First-principles data

Compound, System, Theory, Remark, Result
bilayer of GaSe-type Ga2SeTe (Te-Ga-Ga-Se from the bottom) on ZrSe2 sliding from AbC AccA to AbC BaaB stacking, "site order bottom to top, uppercase = anion, coherently strained layers", r2SCAN+rVV10, "not checked against measurements; rough, as the gap is nearly or fully closed; the shear stress is rough", peak interlayer shear stress (out of AbC AccA stacking) 362 MPa
a bilayer of GaSe-type Ga2SSe (S-Ga-Ga-Se from the bottom) sliding from AbbA BccB to AbbA CaaC stacking, "sites lettered from the bottom, anions in capitals", r2SCAN+rVV10, not checked against measurements; the shear stress is rough, peak interlayer shear stress (out of AbbA BccB stacking) 285 MPa
bilayer of GaSe-type GaInS2 (S-Ga-In-S from the bottom) sliding from AbbA BaaB to AbbA CbbC stacking, "stacking order: bottom → top, anions: uppercase", r2SCAN+rVV10, not checked against measurements; the shear stress is rough, peak interlayer shear stress (out of AbbA BaaB stacking) 315 MPa
bilayer of GaSe-type Ga2SeTe (Se-Ga-Ga-Te from the bottom) sliding from AbbA BccB to AbbA CaaC stacking, "stacking order: bottom → top, anions: uppercase", LDA, not checked against measurements, peak interlayer shear stress (out of AbbA BccB stacking) 382 MPa
a bilayer of SnSSe (Se-Sn-S from the bottom) on SnS2 sliding from AbC AbC to AbC BcA stacking, "sites lettered from the bottom, anions in capitals, strained to a common lattice", LDA, not checked against measurements, peak interlayer shear stress (out of AbC AbC stacking) 574 MPa
a bilayer of PtSSe (S-Pt-Se from the bottom) sliding from AbC AcB to AbC BaC stacking, "sites lettered from the bottom, anions in capitals", LDA, not checked against measurements, peak interlayer shear stress (out of AbC BaC stacking) 855 MPa
bilayer of GaSe-type Ga2SSe (S-Ga-Ga-Se from the bottom) on H-MoTe2 sliding from AbA BaaB to AbA CbbC stacking, "site order bottom to top, uppercase = anion, coherently strained layers", LDA, not checked against measurements, peak interlayer shear stress (out of AbA BaaB stacking) 474 MPa
antiparallel SnS2 bilayer undergoing an interlayer translation from the AbC AcB to the AbC BaC registry, "stacking order: bottom → top, anions: uppercase", optB86b-vdW, not checked against measurements, peak interlayer shear stress 388 MPa
a bilayer of GaSe-type GaInS2 (S-Ga-In-S from the bottom) on PtSe2 sliding from AbC AccA to AbC BaaB stacking, "sites lettered from the bottom, anions in capitals, strained to a common lattice", r2SCAN+rVV10, not checked against measurements; the shear stress is rough, peak interlayer shear stress (out of AbC BaaB stacking) 380 MPa